Compound  System  Functional  Mn effective coordination number  d_mean(Mn), bond length [angstrom]  Zr effective coordination number  d_mean(Zr), bond length [angstrom]  O effective coordination number  d_mean(O), bond length [angstrom]
Mn-doped polar orthorhombic ZrO2 (Pca2₁) with Mn on 6.25% of cation sites and charge-compensating vacancies on 3.12% of O sites  unstressed, disorder represented by a single Zr30Mn2O62 quasirandom cell  r²SCAN+rVV10  5.5  2.165  6.6  2.139  3.4  2.139